When MgFe2O4 (spinel, Fd-3m) is measured, the ordered moment is 3.89 μB (for Fe, Fe3+ on tetrahedral A site, 14 mol% Mg on A sites, neutron diffraction). When inverse spinel magnesium ferrite (Imma) is calculated with HSE06 hybrid DFT, the m<sub>spin</sub>(Fe) is 3.98 μB.